DFT-r2SCAN run on amorphous InGaZnO4 (cooled at 270 K/ps), O atom (neighbours Ga at 1.85 Å (which has 4 O), In at 2.11 Å (5 O), In at 2.21 Å (6 O); 2.43 Å from the defect) at interstitial H (charge 0; as H on metal; nearest metals Zn at 1.7 Å, In at 2.1 Å, Ga at 2.7 Å, Zn at 2.8 Å and Ga at 3.0 Å) (remark: a learned potential made the glass; the structure isn't a minimum in HSE06; this form is never the stable one in HSE06) finished: Ns↑ − Ns↓ in the atom's PAW sphere = 0.003 electrons, p spin population ρp inside the atom's PAW sphere = 0.141 electrons